DFT results

α-cristobalite SiO2(101) with 4.9 Si-CH3 per nm², O atom (in O4Ru; bonded to Ru; one of 2 alike) of reacted RuO4 (turned into CH3O4Ru (with CH3 from the slab, on Si)), coverage 0.61 per nm² by PBEsol ΔSCF on r2SCAN+rVV10 geometries (remark: its lab check passed, but had no case like this; other products may be lower; less sure, as electrons probably drifted into a level that the hole pulls down) → O 1s BE (vs. E_vac of the adsorbate-free surface, one-point calibration to experiment) 536.93 eV, binding energy offset of the oxygen 1s photoemission peak from the substrate's own peak 0.14 eV
bare monoclinic HfO2(001), surface O atom (bonded to 2 Hf, and to Ta of the adsorbate; 0.1 Å above the adsorbate-free surface's top heavy atom) beside reacted Ta(NMe2)5 (split into C8H24N4Ta (on Hf and O) and C2H6N (on Hf)), coverage 0.95 per nm² by PBEsol ΔSCF on r2SCAN+rVV10 geometries (remark: its lab check passed, but had no case like this; the surface is metastable, as it has a lower form; includes a rearrangement of the slab; other products may be lower) → O 1s BE (vs. E_vac of the adsorbate-free surface, one-point calibration to experiment) 536.16 eV, binding energy offset of the oxygen 1s photoemission peak from the substrate's own peak -0.03 eV